{"compound": "CH3CH2OH adsorbed on Mo(110) precovered with 10.7 O per nm²", "system": "1.12 nm² cell", "method": "rev-vdW-DF2", "remark": "the layer has a lower arrangement that the search missed", "total net Bader charge summed over the adsorbate atoms [e]": 0.08, "adsorption-induced work function shift Δφ [eV]": -1.05, "ω_max of the adsorbate (harmonic) [1/cm]": 3481}
{"compound": "Si₂H₆ adsorbed at Ir(111) with 2.5 nm⁻² of pre-adsorbed Me-amd", "system": "1.61 nm² cell, Me-amd: N,N'-dimethylacetamidinate", "method": "rev-vdW-DF2", "remark": "it may split as it lands", "total net Bader charge summed over the adsorbate atoms [e]": -0.01, "adsorption-induced work function shift Δφ [eV]": 0.17, "ω_max of the adsorbate (harmonic) [1/cm]": 2166}